Relaxed structures from a DFT study of these cases:
- a C vacancy with added H near the interface of SiO2 on the polar faces of 4H-SiC
- a C vacancy near the interface of SiO2 on the polar faces of 4H-SiC

They can include metastable forms and reference structures, such as a clean host or a free molecule. Learned potentials proposed many of the starting structures, and made any amorphous part.

A periodic cell (C90H9O63Si120, charge +3), relaxed in HSE06:
282
Lattice="11.0972 0 0 -0.4268 11.089 0 -0.8096 0.6209 25.9901" pbc="T T T"
C 4.051 4.635 0.506
C 3.161 7.625 0.629
C 7.955 1.045 0.733
C 4.924 1.634 0.652
C 0.96 5.301 0.724
C 6.148 6.864 0.704
C 8.267 9.029 0.707
C 10.842 0.113 0.771
C 1.877 2.381 0.764
C 10.003 3.05 0.797
C 7.024 3.891 0.782
C 9.177 6.068 0.809
C 0.174 8.29 0.811
C 5.297 9.817 0.786
C 2.309 10.56 0.763
Si 3.619 2.9 1.218
Si 2.743 5.853 1.156
Si 6.587 2.175 1.338
Si 5.727 5.132 1.28
Si 7.846 7.321 1.341
Si 4.868 8.084 1.321
Si 1.887 8.818 1.333
Si 7.028 10.325 1.256
Si 4.024 11.043 1.349
Si 1.449 0.66 1.371
Si 0.596 3.579 1.377
Si 8.73 4.32 1.382
Si -0.234 6.585 1.432
Si 9.972 9.499 1.37
Si 9.626 1.363 1.492
C 2.743 5.845 3.125
C 6.588 2.153 3.238
C 3.611 2.9 3.162
C 5.721 5.115 3.195
C 7.868 7.319 3.237
C 4.871 8.071 3.218
C 1.896 8.805 3.234
C 7.028 10.311 3.19
C 4.027 11.035 3.242
C 1.459 0.667 3.262
C 9.595 1.387 3.337
C 0.61 3.609 3.267
C 8.728 4.36 3.266
C -0.229 6.572 3.295
C 9.992 9.521 3.263
Si 6.167 0.426 3.83
Si 3.173 1.179 3.825
Si 5.303 3.392 3.812
Si 2.33 4.131 3.796
Si 7.43 5.597 3.84
Si 4.44 6.342 3.807
Si 1.489 7.072 3.838
Si 6.585 8.571 3.819
Si 3.597 9.302 3.839
Si 0.203 1.896 3.907
Si 8.297 2.636 3.865
Si 10.438 4.845 3.88
Si 9.574 7.804 3.876
Si 0.61 10.024 3.865
Si 8.719 10.749 3.885
C 6.165 0.416 5.744
C 3.173 1.173 5.75
C 5.306 3.385 5.734
C 2.328 4.135 5.727
C 7.435 5.597 5.747
C 4.447 6.343 5.729
C 1.487 7.073 5.748
C 6.582 8.567 5.735
C 0.195 1.897 5.796
C 8.302 2.637 5.765
C 10.436 4.85 5.772
C 9.578 7.807 5.771
C 3.597 9.293 5.754
C 0.614 10.029 5.775
C 8.716 10.754 5.78
Si 6.595 2.145 6.295
Si 3.594 2.906 6.307
Si 5.725 5.119 6.341
Si 7.859 7.33 6.347
Si 4.025 11.012 6.306
Si 1.468 0.665 6.383
Si 9.576 1.391 6.368
Si 0.628 3.629 6.365
Si 8.724 4.369 6.356
Si 2.756 5.85 6.368
Si -0.223 6.58 6.356
Si 4.881 8.064 6.353
Si 1.894 8.795 6.372
Si 10.002 9.529 6.384
Si 7.013 10.274 6.376
C 6.593 2.136 8.245
C 5.72 5.115 8.247
C -0.216 6.582 8.246
C 7.854 7.336 8.237
C 1.471 0.67 8.295
C 9.568 1.393 8.257
C 3.596 2.897 8.277
C 0.643 3.627 8.259
C 8.726 4.358 8.254
C 2.755 5.839 8.283
C 4.878 8.069 8.267
C 1.902 8.797 8.281
C 10.003 9.536 8.283
C 7.006 10.285 8.292
C 4.022 11.008 8.28
Si 4.877 1.654 8.513
Si 10.037 3.107 8.838
Si 6.992 3.877 8.815
Si 9.159 6.123 8.814
Si 7.877 0.912 8.896
Si 1.889 2.394 8.913
Si 4.034 4.622 8.907
Si 1.045 5.349 8.904
Si 6.161 6.84 8.879
Si 3.181 7.565 8.908
Si 0.188 8.3 8.891
Si 8.292 9.045 8.897
Si 5.312 9.778 8.902
Si 2.307 10.518 8.895
Si -0.677 11.262 8.898
C 10.052 3.092 10.709
C 6.965 3.854 10.679
C 9.155 6.131 10.67
C 7.855 0.929 10.826
C 1.909 2.4 10.829
C 4.039 4.592 10.825
C 1.044 5.342 10.821
C 6.158 6.835 10.785
C 3.186 7.563 10.825
C 0.179 8.298 10.789
C 8.279 9.054 10.799
C 5.3 9.81 10.823
C 2.316 10.532 10.797
C -0.678 11.271 10.798
H 4.621 1.826 11.145
Si 8.759 4.378 11.092
Si 1.449 0.677 11.427
Si 5.758 5.107 11.408
Si -0.266 6.564 11.403
Si 7.875 7.305 11.396
Si 1.868 8.763 11.436
Si 10 9.54 11.405
Si 9.62 1.431 11.479
Si 0.591 3.634 11.471
Si 2.743 5.845 11.471
Si 4.887 8.03 11.488
Si 7.02 10.276 11.468
Si 6.919 2.287 11.595
Si 3.494 2.988 11.591
Si 3.929 10.722 11.607
C 8.722 4.321 12.818
C 1.465 0.673 13.268
C 5.809 5.078 13.272
C -0.299 6.529 13.298
C 7.891 7.262 13.283
C 1.865 8.79 13.302
C 10.006 9.554 13.267
C 7.011 10.275 13.338
C 9.577 1.447 13.447
C 6.604 2.171 13.405
C 0.552 3.622 13.412
C 2.773 5.854 13.368
C 4.908 8.05 13.417
C 4.006 10.975 13.422
C 3.569 2.918 13.49
Si 10.188 4.796 13.85
Si 7.629 5.437 13.801
Si 8.383 2.888 13.932
Si 4.544 6.291 13.949
Si 1.402 7.063 13.917
Si 9.583 7.812 13.861
Si 0.599 10.041 13.905
Si 6.172 0.406 13.996
Si 3.129 1.14 13.991
Si 0.223 1.87 14.021
Si 5.337 3.433 13.994
Si 6.66 8.513 13.983
Si 8.726 10.761 13.956
Si 2.211 4.213 14.084
Si 3.529 9.166 14.089
C 8.715 4.423 15.145
H 1.244 7.139 15.362
O 9.527 7.937 15.48
O 0.652 10.217 15.534
O 6.032 0.457 15.587
O 2.942 1.005 15.602
O 5.514 3.637 15.602
O 4.796 6.154 15.557
O 6.987 8.552 15.596
O 8.723 10.498 15.57
O 0.44 1.665 15.659
O 1.942 4.493 15.674
O 3.299 8.917 15.678
H 8.699 4.459 16.23
Si 8.48 8.991 16.16
Si 1.514 0.534 16.258
Si 5.169 4.915 16.557
Si 2.363 5.127 17.132
O 2.414 6.74 17.089
Si 6.21 0.74 17.176
H 10.436 1.875 17.18
Si 3.051 8.231 17.167
O 7.455 1.751 17.311
O 3.844 4.551 17.386
O 6.247 5.282 17.677
O 8.745 8.933 17.713
O 4.879 1.456 17.755
O 4.517 8.169 17.808
O 6.049 10.377 17.842
O 1.213 11.486 17.842
O 10.005 1.538 17.97
O 2.051 9.096 18.079
O 1.475 4.569 18.345
Si 8.589 2.152 18.403
O 8.691 3.776 18.489
O 8.931 6.468 18.705
Si 5.562 9.057 18.659
Si 8.376 7.969 18.964
O 6.765 8.059 19.046
Si 1.453 10.312 18.977
Si 4.537 2.208 19.162
O 2.978 2.6 19.268
Si 5.87 5.029 19.288
O 5.47 3.477 19.41
Si 8.691 5.06 19.488
Si 1.869 3.69 19.676
O 0.036 10.015 19.661
O 8.139 1.455 19.784
H 4.816 5.925 19.753
O 4.841 9.557 19.99
O 7.222 5.213 20.148
O 0.523 2.975 20.208
O 2.491 10.648 20.183
O 4.94 1.153 20.299
O 9.033 8.577 20.285
O 9.795 4.833 20.629
Si 4.04 10.757 20.693
Si 10.068 9.685 20.835
O 2.424 4.649 20.881
Si 8.651 1.16 21.287
Si -0.522 3.582 21.302
O 9.221 10.972 21.313
O 9.518 2.457 21.737
O 1.047 6.696 21.762
O -0.244 9.019 22.082
O 7.333 0.93 22.214
Si 1.641 5.244 22.177
O 4.509 10.664 22.236
O 0.402 4.214 22.493
Si 0.19 7.634 22.761
Si 5.614 11.52 23.073
O 9.966 6.792 23.218
O 2.523 5.499 23.511
O 5.213 1.562 23.845
O 8.815 4.467 24.127
O 1.137 7.917 24.052
O 4.117 3.702 24.24
O 9.75 2.035 24.334
O 5.073 5.993 24.324
O 3.929 8.186 24.281
O 6.675 8.244 24.295
O 2.379 10.12 24.346
O 6.156 10.654 24.315
O -0.01 11.247 24.346
O 2.611 1.591 24.382
O 8.705 10.375 24.353
Si 9.583 5.879 24.481
Si 3.674 5.177 24.599
Si 4.069 2.204 24.747
Si 5.313 7.517 24.818
Si 2.432 8.564 24.76
Si 7.309 9.671 24.835
Si 1.49 11.324 24.902
Si 9.623 11.629 24.89
Si 8.786 3.124 25.054
O -0.109 5.658 25.31
O 7.437 2.144 25.354
O 8.556 6.772 25.373
H 0.985 3.011 25.66
H 6.245 4.501 25.677
H -0.656 8.863 25.706
H 4.456 10.447 25.683

A periodic cell (C90H9O63Si120, charge +2, net moment 1 μB), relaxed in HSE06:
282
Lattice="11.0972 0 0 -0.4268 11.089 0 -0.8096 0.6209 25.9901" pbc="T T T"
C 4.064 4.634 0.507
C 3.172 7.624 0.629
C 7.968 1.044 0.732
C 4.936 1.633 0.65
C 0.973 5.299 0.725
C 6.16 6.862 0.703
C 8.279 9.028 0.705
C 10.855 0.11 0.77
C 1.89 2.38 0.764
C 10.017 3.049 0.796
C 7.036 3.89 0.78
C 9.189 6.067 0.809
C 0.186 8.288 0.809
C 5.309 9.815 0.784
C 2.321 10.559 0.762
Si 3.631 2.898 1.226
Si 2.756 5.852 1.163
Si 6.6 2.174 1.342
Si 5.74 5.13 1.285
Si 7.858 7.32 1.345
Si 4.88 8.083 1.324
Si 1.899 8.817 1.337
Si 7.039 10.324 1.262
Si 1.462 0.659 1.375
Si 0.609 3.577 1.381
Si 8.742 4.319 1.385
Si -0.222 6.583 1.435
Si 9.985 9.497 1.374
Si 4.037 11.041 1.353
Si 9.639 1.361 1.494
C 2.755 5.843 3.124
C 6.601 2.151 3.234
C 3.624 2.898 3.16
C 5.733 5.112 3.193
C 7.88 7.318 3.236
C 4.883 8.069 3.215
C 1.908 8.803 3.232
C 7.04 10.309 3.188
C 4.039 11.033 3.239
C 1.472 0.665 3.261
C 9.609 1.384 3.333
C 0.623 3.607 3.265
C 8.741 4.359 3.263
C -0.216 6.57 3.294
C 10.004 9.519 3.262
Si 6.178 0.425 3.838
Si 3.188 1.177 3.835
Si 5.315 3.389 3.821
Si 2.344 4.127 3.804
Si 7.442 5.594 3.843
Si 4.452 6.339 3.81
Si 1.502 7.07 3.841
Si 6.596 8.57 3.822
Si 3.61 9.3 3.845
Si 0.216 1.894 3.91
Si 8.31 2.634 3.868
Si 10.45 4.843 3.883
Si 9.586 7.802 3.88
Si 0.623 10.024 3.869
Si 8.73 10.748 3.888
C 6.177 0.415 5.738
C 3.188 1.171 5.747
C 5.319 3.382 5.73
C 2.345 4.129 5.723
C 7.447 5.595 5.746
C 4.459 6.341 5.727
C 1.499 7.071 5.748
C 6.594 8.565 5.733
C 3.61 9.293 5.745
C 0.209 1.895 5.795
C 8.316 2.635 5.753
C 10.449 4.849 5.772
C 9.589 7.806 5.771
C 0.626 10.027 5.775
C 8.729 10.753 5.778
Si 6.607 2.142 6.316
Si 3.612 2.898 6.338
Si 5.735 5.111 6.343
Si 7.869 7.328 6.349
Si 4.039 11.012 6.333
Si 1.487 0.666 6.386
Si 9.587 1.394 6.367
Si 0.646 3.628 6.366
Si 8.736 4.362 6.356
Si 2.768 5.843 6.369
Si -0.21 6.578 6.358
Si 4.89 8.064 6.353
Si 1.911 8.795 6.373
Si 10.014 9.53 6.386
Si 7.02 10.276 6.376
C 6.616 2.136 8.205
C 5.731 5.111 8.247
C -0.206 6.582 8.246
C 7.864 7.335 8.237
C 4.035 11.002 8.242
C 1.486 0.67 8.295
C 9.584 1.392 8.255
C 3.614 2.891 8.255
C 0.656 3.626 8.259
C 8.739 4.358 8.252
C 2.767 5.837 8.283
C 4.889 8.065 8.266
C 1.913 8.796 8.28
C 10.014 9.537 8.282
C 7.016 10.284 8.288
Si 4.91 1.646 8.721
Si 10.05 3.105 8.835
Si 7.001 3.859 8.805
Si 9.168 6.121 8.812
Si 7.881 0.922 8.883
Si 1.923 2.399 8.905
Si 4.039 4.601 8.901
Si 1.057 5.347 8.901
Si 6.168 6.835 8.877
Si 3.193 7.563 8.905
Si 0.201 8.302 8.889
Si 8.299 9.048 8.894
Si 5.309 9.787 8.895
Si 2.338 10.522 8.887
Si -0.661 11.265 8.896
H 4.978 1.628 10.273
C 10.059 3.091 10.707
C 6.966 3.845 10.677
C 9.16 6.127 10.668
C 7.856 0.929 10.819
C 1.928 2.399 10.831
C 4.048 4.582 10.83
C 1.052 5.342 10.82
C 6.162 6.835 10.784
C 3.194 7.563 10.823
C 0.191 8.3 10.788
C 8.287 9.053 10.797
C 5.301 9.817 10.823
C 2.33 10.539 10.796
C -0.671 11.275 10.798
Si 8.754 4.368 11.087
Si 1.461 0.676 11.422
Si 5.766 5.103 11.403
Si -0.259 6.565 11.397
Si 7.881 7.305 11.389
Si 1.885 8.777 11.428
Si 10.008 9.542 11.398
Si 9.611 1.432 11.467
Si 0.598 3.635 11.468
Si 2.749 5.846 11.47
Si 4.893 8.046 11.479
Si 7.021 10.279 11.456
Si 6.836 2.254 11.566
Si 3.473 3.014 11.648
Si 3.953 10.8 11.602
C 8.727 4.33 12.813
C 1.472 0.678 13.27
C 5.812 5.081 13.273
C -0.293 6.533 13.296
C 7.896 7.267 13.28
C 1.871 8.797 13.299
C 10.011 9.558 13.264
C 7.015 10.279 13.334
C 9.579 1.451 13.438
C 6.606 2.175 13.408
C 0.554 3.627 13.414
C 2.775 5.86 13.371
C 4.913 8.055 13.414
C 4.01 10.973 13.444
C 3.56 2.937 13.537
Si 10.189 4.801 13.844
Si 7.634 5.441 13.796
Si 8.38 2.891 13.913
Si 4.548 6.298 13.942
Si 1.407 7.073 13.91
Si 9.588 7.816 13.854
Si 0.605 10.045 13.899
Si 8.729 10.767 13.946
Si 6.175 0.411 13.997
Si 3.137 1.143 14
Si 0.223 1.873 14.012
Si 5.344 3.436 14
Si 6.664 8.519 13.974
Si 2.204 4.225 14.097
Si 3.536 9.178 14.081
C 8.72 4.425 15.138
H 1.251 7.15 15.356
O 9.532 7.941 15.477
O 0.652 10.216 15.533
O 6.052 0.458 15.594
O 2.94 1.007 15.614
O 5.531 3.645 15.61
O 4.791 6.16 15.556
O 6.989 8.557 15.592
O 8.729 10.504 15.565
O 0.432 1.663 15.656
O 1.914 4.517 15.686
O 3.303 8.917 15.676
Si 8.483 8.996 16.148
H 8.704 4.462 16.224
Si 1.51 0.535 16.253
Si 5.169 4.923 16.552
H 10.415 1.844 17.14
Si 2.362 5.14 17.135
O 2.418 6.752 17.105
Si 6.215 0.749 17.176
Si 3.058 8.241 17.16
O 7.454 1.765 17.323
O 3.842 4.555 17.38
O 6.239 5.296 17.681
O 8.744 8.938 17.706
O 4.882 1.467 17.753
O 4.523 8.179 17.808
O 1.204 11.491 17.84
O 6.052 10.393 17.858
O 10.011 1.555 17.963
O 2.064 9.107 18.081
Si 8.597 2.162 18.403
O 1.482 4.585 18.358
O 8.693 3.786 18.5
O 8.932 6.477 18.713
Si 5.564 9.066 18.66
Si 8.378 7.981 18.959
Si 1.458 10.321 18.973
O 6.767 8.07 19.051
Si 4.539 2.216 19.159
O 2.978 2.604 19.272
Si 5.866 5.041 19.287
O 5.466 3.488 19.414
Si 8.689 5.07 19.495
Si 1.874 3.698 19.68
O 0.045 10.018 19.664
O 8.157 1.461 19.787
H 4.813 5.934 19.758
O 4.839 9.56 19.994
O 0.524 2.987 20.212
O 7.218 5.224 20.15
O 2.494 10.663 20.182
O 4.948 1.16 20.294
O 9.034 8.591 20.281
O 9.791 4.844 20.64
Si 4.044 10.766 20.691
Si 10.076 9.689 20.835
O 2.434 4.648 20.89
Si 8.662 1.165 21.291
Si -0.519 3.593 21.308
O 9.235 10.98 21.318
O 9.524 2.465 21.742
O 1.056 6.698 21.763
O -0.24 9.017 22.08
O 7.34 0.934 22.211
Si 1.65 5.247 22.185
O 4.515 10.676 22.234
O 0.408 4.221 22.497
Si 0.198 7.634 22.765
Si 5.622 11.525 23.075
O 9.976 6.79 23.218
O 2.532 5.503 23.517
O 5.226 1.569 23.846
O 8.831 4.464 24.125
O 1.148 7.92 24.05
O 4.118 3.701 24.235
O 9.765 2.033 24.334
O 5.081 5.992 24.322
O 3.939 8.184 24.279
O 6.683 8.245 24.293
O 2.389 10.118 24.344
O 6.166 10.652 24.308
O 0.002 11.244 24.344
O 2.625 1.586 24.378
O 8.714 10.377 24.35
Si 9.594 5.877 24.484
Si 3.683 5.176 24.607
Si 4.078 2.205 24.752
Si 5.323 7.515 24.822
Si 2.444 8.563 24.765
Si 7.319 9.671 24.838
Si 1.502 11.322 24.905
Si 9.635 11.628 24.894
Si 8.801 3.122 25.058
O -0.097 5.662 25.308
O 7.453 2.141 25.351
O 8.563 6.769 25.371
H 0.997 3.009 25.66
H 6.258 4.5 25.676
H -0.645 8.861 25.705
H 4.469 10.445 25.681

A periodic cell (C90H9O63Si120, charge +1), relaxed in HSE06:
282
Lattice="11.0972 0 0 -0.4268 11.089 0 -0.8096 0.6209 25.9901" pbc="T T T"
C 4.063 4.631 0.503
C 4.935 1.63 0.645
C 3.172 7.62 0.626
C 7.969 1.04 0.727
C 0.973 5.295 0.724
C 6.161 6.858 0.698
C 8.279 9.023 0.701
C 10.855 0.105 0.766
C 1.889 2.376 0.759
C 10.017 3.045 0.791
C 7.037 3.886 0.774
C 9.189 6.063 0.805
C 0.185 8.283 0.805
C 5.309 9.811 0.778
C 2.32 10.554 0.757
Si 3.629 2.894 1.225
Si 2.755 5.848 1.165
Si 6.601 2.171 1.339
Si 5.741 5.126 1.285
Si 7.858 7.316 1.346
Si 4.881 8.079 1.323
Si 1.897 8.812 1.337
Si 7.04 10.319 1.261
Si 1.462 0.655 1.374
Si 0.609 3.573 1.381
Si 8.742 4.316 1.383
Si -0.222 6.579 1.436
Si 9.985 9.492 1.375
Si 4.037 11.037 1.351
Si 9.639 1.356 1.492
C 2.755 5.841 3.119
C 6.603 2.147 3.225
C 3.623 2.895 3.152
C 5.734 5.109 3.187
C 7.881 7.314 3.232
C 4.885 8.064 3.209
C 1.906 8.798 3.226
C 7.042 10.305 3.182
C 4.039 11.028 3.23
C 1.471 0.661 3.255
C 9.611 1.379 3.326
C 0.621 3.603 3.26
C 8.742 4.357 3.256
C -0.217 6.566 3.292
C 10.004 9.515 3.26
Si 6.179 0.421 3.834
Si 3.187 1.173 3.832
Si 5.315 3.386 3.817
Si 2.341 4.126 3.802
Si 7.442 5.59 3.845
Si 4.453 6.335 3.813
Si 1.502 7.067 3.845
Si 6.596 8.566 3.824
Si 3.609 9.293 3.841
Si 0.217 1.889 3.912
Si 8.314 2.631 3.863
Si 10.45 4.839 3.886
Si 9.586 7.798 3.884
Si 0.623 10.02 3.872
Si 8.731 10.744 3.89
C 6.178 0.41 5.725
C 3.187 1.167 5.734
C 8.324 2.634 5.737
C 5.32 3.38 5.716
C 2.34 4.13 5.71
C 7.447 5.591 5.744
C 4.46 6.337 5.725
C 1.499 7.068 5.748
C 6.594 8.561 5.731
C 3.609 9.282 5.731
C 0.209 1.891 5.792
C 10.449 4.845 5.772
C 9.589 7.802 5.771
C 0.627 10.024 5.772
C 8.729 10.75 5.776
Si 6.618 2.141 6.299
Si 3.607 2.9 6.325
Si 5.735 5.105 6.347
Si 4.037 11 6.321
Si 1.489 0.663 6.39
Si 9.586 1.391 6.372
Si 0.647 3.624 6.371
Si 8.735 4.357 6.362
Si 2.769 5.839 6.374
Si -0.21 6.574 6.366
Si 7.868 7.324 6.355
Si 4.889 8.061 6.358
Si 1.913 8.792 6.379
Si 10.015 9.527 6.392
Si 7.018 10.274 6.38
C 6.629 2.138 8.161
C 3.607 2.895 8.216
C 5.731 5.105 8.245
C -0.206 6.578 8.249
C 7.864 7.331 8.237
C 4.032 10.989 8.204
C 1.488 0.667 8.293
C 9.58 1.388 8.256
C 0.658 3.62 8.261
C 8.736 4.352 8.254
C 2.77 5.831 8.285
C 4.89 8.065 8.267
C 1.915 8.796 8.282
C 10.014 9.534 8.283
C 7.013 10.282 8.284
Si 4.913 1.644 8.655
Si 10.051 3.101 8.843
Si 6.993 3.845 8.814
Si 9.166 6.113 8.82
Si 7.867 0.925 8.889
Si 1.935 2.393 8.912
Si 4.042 4.585 8.908
Si 1.06 5.341 8.907
Si 6.165 6.83 8.884
Si 3.194 7.558 8.912
Si 0.203 8.301 8.896
Si 8.296 9.047 8.897
Si 5.303 9.796 8.903
Si 2.348 10.527 8.896
Si -0.661 11.264 8.902
H 5.002 1.63 10.109
C 10.065 3.085 10.711
C 6.949 3.814 10.687
C 9.156 6.112 10.673
C 7.823 0.937 10.826
C 1.958 2.39 10.838
C 4.054 4.547 10.836
C 1.056 5.335 10.821
C 6.157 6.837 10.789
C 3.197 7.553 10.825
C 0.198 8.3 10.79
C 8.285 9.05 10.797
C 5.286 9.843 10.831
C 2.351 10.552 10.805
C -0.679 11.276 10.802
Si 8.737 4.342 11.094
Si 1.466 0.675 11.421
Si 5.764 5.093 11.403
Si -0.256 6.559 11.396
Si 7.879 7.299 11.389
Si 1.904 8.791 11.427
Si 10.009 9.541 11.397
Si 9.581 1.433 11.466
Si 0.621 3.619 11.467
Si 2.763 5.819 11.467
Si 4.887 8.069 11.477
Si 7.011 10.283 11.451
Si 6.667 2.199 11.582
Si 3.986 10.963 11.62
Si 3.588 2.896 11.66
C 8.729 4.325 12.819
C 1.479 0.676 13.278
C 5.815 5.075 13.283
C -0.288 6.53 13.294
C 7.898 7.265 13.282
C 1.877 8.796 13.299
C 10.013 9.555 13.265
C 7.014 10.279 13.336
C 9.578 1.448 13.437
C 0.562 3.622 13.415
C 2.781 5.852 13.369
C 4.913 8.055 13.415
C 6.624 2.176 13.461
C 4.01 10.963 13.489
C 3.566 2.934 13.572
Si 10.194 4.795 13.841
Si 7.639 5.437 13.799
Si 8.376 2.887 13.916
Si 4.55 6.296 13.938
Si 1.416 7.069 13.9
Si 9.592 7.812 13.85
Si 0.61 10.042 13.896
Si 8.728 10.766 13.941
Si 6.174 0.411 14.021
Si 3.146 1.142 14.027
Si 0.222 1.869 14.005
Si 5.349 3.429 14.028
Si 6.663 8.519 13.969
Si 2.219 4.212 14.093
Si 3.543 9.188 14.081
C 8.738 4.425 15.14
H 1.26 7.143 15.347
O 9.534 7.937 15.477
O 0.649 10.208 15.537
O 6.067 0.419 15.625
O 2.929 1.009 15.642
O 5.54 3.657 15.641
O 4.782 6.168 15.562
O 6.988 8.553 15.592
O 8.73 10.5 15.565
O 0.414 1.653 15.659
O 1.92 4.518 15.688
O 3.3 8.908 15.68
Si 8.482 8.991 16.14
H 8.73 4.471 16.225
Si 1.495 0.531 16.252
Si 5.165 4.939 16.561
H 10.396 1.817 17.113
Si 2.358 5.141 17.13
O 2.407 6.753 17.124
Si 6.217 0.742 17.191
Si 3.055 8.239 17.156
O 7.451 1.765 17.338
O 3.841 4.57 17.4
O 6.23 5.316 17.7
O 8.732 8.932 17.703
O 4.883 1.466 17.761
O 4.519 8.179 17.817
O 1.182 11.488 17.846
O 6.054 10.398 17.903
O 10.015 1.569 17.963
O 2.069 9.109 18.09
Si 8.599 2.165 18.404
O 1.477 4.58 18.357
O 8.686 3.788 18.514
O 8.926 6.479 18.725
Si 5.554 9.062 18.675
Si 8.369 7.983 18.959
Si 1.454 10.322 18.97
O 6.76 8.068 19.071
Si 4.538 2.217 19.162
O 2.976 2.6 19.28
Si 5.858 5.045 19.298
O 5.461 3.49 19.426
Si 8.68 5.072 19.504
Si 1.871 3.698 19.675
O 0.044 10.011 19.671
O 8.167 1.462 19.792
H 4.807 5.932 19.786
O 4.821 9.546 20.011
O 0.522 2.989 20.215
O 7.211 5.224 20.165
O 2.485 10.672 20.186
O 4.947 1.158 20.298
O 9.027 8.595 20.282
O 9.785 4.845 20.649
Si 4.036 10.767 20.694
Si 10.073 9.687 20.837
O 2.432 4.647 20.888
Si 8.666 1.166 21.294
Si -0.521 3.595 21.31
O 9.238 10.98 21.326
O 9.527 2.464 21.749
O 1.054 6.697 21.76
O -0.247 9.012 22.084
O 7.341 0.934 22.211
Si 1.651 5.247 22.182
O 4.508 10.681 22.238
O 0.408 4.222 22.499
Si 0.196 7.63 22.765
Si 5.622 11.526 23.074
O 9.974 6.784 23.216
O 2.532 5.506 23.513
O 5.23 1.573 23.847
O 1.147 7.915 24.049
O 8.833 4.458 24.12
O 4.109 3.699 24.228
O 9.768 2.029 24.332
O 5.081 5.988 24.316
O 3.938 8.179 24.276
O 6.68 8.244 24.287
O 2.386 10.111 24.339
O 8.713 10.374 24.346
O 6.166 10.649 24.304
O 0.002 11.24 24.339
O 2.627 1.578 24.371
Si 9.594 5.872 24.483
Si 3.682 5.175 24.606
Si 4.076 2.204 24.751
Si 5.322 7.511 24.82
Si 2.443 8.558 24.766
Si 7.319 9.668 24.836
Si 1.501 11.316 24.904
Si 9.636 11.623 24.893
Si 8.803 3.117 25.056
O 7.455 2.135 25.344
O -0.097 5.662 25.305
O 8.56 6.764 25.365
H 0.995 3.005 25.655
H 6.259 4.498 25.67
H -0.648 8.856 25.701
H 4.47 10.44 25.676
